First-principles data

According to DFT-r2SCAN, Be2MgH6 (space group #15) has an average E_des (full H2 desorption) of 0.45 eV per molecule and a total mass fraction releasable as H2 of 12.50 %.